Computed values

At the r2SCAN with spin-orbit coupling level, Zn$_{4}$CdTe$_{5}$ (I$\bar{4}$m2) shows a Rashba character of the spin texture around the conduction band minimum in r²SCAN of 0.00 % and a valley splitting Δ$_{v}$ of the valence band edge at the r²SCAN level of 0.000 meV.